| formula | symmetry | system | functional | result |
|---|---|---|---|---|
| AlMgLiF6 | #150 | - | DFT-r2SCAN | V/N 10.0 Å^3/atom |
| Au3BiI6 | #149 | - | DFT-HSE06 | calculated smallest direct gap 2.74 eV |
| FeCsO2 | #122 | transition: Néel | r²SCAN fit to orders, mean field | molecular-field Néel point (fit to ordered spin states) 1935 K |
| iron antimonate | #35 | - | r²SCAN+U | V/N 11.1 Å^3/atom |
| HfPtCu | Cmcm | - | the learned potential PET-MAD, at its own relaxed structure and not DFT's | volume after relaxation with a machine learning potential 16.42 Å^3/atom; ML-potential energy of formation for structures optimised with the same potential -0.823 eV/atom; energy relative to competing phases from a machine-learning potential at its own optimized geometries -8 meV/atom |
| Cd3KCs2P3 | #189 | - | r²SCANh | V/N 31.4 Å^3/atom |
| FeTlSbCl6 | #2 | - | r²SCAN+rVV10 | V/N 28.1 Å^3/atom |
| CuNi3Ca2 | #166 | element: H | DFT-r2SCAN | average binding energy per inserted H atom 0.51 eV |
| La2GeI2 | P-3m1 | - | DFT-PBE | calculated band gap 0.41 eV |
| K2TeI6 | I4/m | - | DFT-r2SCAN | E_form -0.85 eV/atom |
| LiRbSiF6 | #149 | - | DFT-r2SCAN | ρ_calc 2.97 g/cm3; formation energy with respect to competing phases 18 meV/atom; cohesive energy of the solid 4.72 eV/atom |
| ScLiS2 | #141 | - | DFT-PBE | total magnetic moment per atom 0.00 Bohr magnetons per atom |
| VCr2AlO6 | #146 | - | r²SCAN+rVV10 | V/N 9.4 Å^3/atom |
| YbBa2Cl6 | #164 | - | r²SCAN+rVV10 | total magnetic moment per atom 0.00 Bohr magnetons per atom |
| MnLiRbTe2 | #119 | - | r²SCAN+rVV10 | bulk elastic modulus 23 GPa |
| Bi2AgNaS4 | #36 | - | r²SCAN+D3 | E_form -0.56 eV/atom |